Cl2O3Rb8 in C2/m
functional: r2SCAN+rVV10
energy offset between the first and second valence bands: 0.00 eV

CH3NH3F in R3m
functional: r2SCAN+rVV10 shifted to the HSE06 gap
direct absorption onset at α = 1 μm⁻¹: 8.46 eV
theoretical absorption onset relative to the band gap: 0.43 eV
direct absorption onset at α = 10 μm⁻¹: 9.07 eV
absorption coefficient at 589 nm from direct transitions: 0.00 per μm
limiting efficiency of a 0.5-micrometre-thick solar cell based on the direct absorption spectrum: 0.0 %

GeNi4Sb3Y2 in P-4m2
functional: r2SCAN meta-GGA
product of resistivity and electron mean free path along the least favourable axis: 25.9 ×10⁻¹⁶ Ω m²

Ti4AuZn5 in C2/m
functional: r2SCAN meta-GGA
largest local spin moment inside an integration sphere: 0.80 μ_B